DFT results

Mn5ZnGa4 (space group P4/mmm), (101) surface, 7.9 Å film / GGA-PBEsol / WF: 4.0 eV
ZrSnS2Te2 (space group Pm), 2D slab, 3 layers thick / HSE06+D3(BJ) (remark: doubtful) / WF: 5.6 eV
niobium monoxide (space group Pm-3m), (110) surface, 6.9 Å slab / optB88-vdW / WF: 3.3 eV
Ta2MoCo9 (space group P-3m1), (0001) surface, 18.6 Å film / GGA-PBEsol / WF: 5.1 eV
intermetallic NbW2Mo, (010) thin film, around 9 Å in thickness, indices relative to the ordered structure's axes, outermost Mo exchanged for Ta / r²SCAN / WF: 4.8 eV
tungsten cobalt germanide WCoGe (space group P-62m), (10-10) surface, 15.6 Å slab / HSE / WF: 4.4 eV
hafnium tantalum nitride Hf4TaN4 (space group I4/m), (001) surface, 6.8 Å slab / r²SCAN / WF: 3.0 eV
intermetallic Ti2VMo2 (space group R-3m), (0001) surface, 18.0 Å slab / HSE / WF: 3.4 eV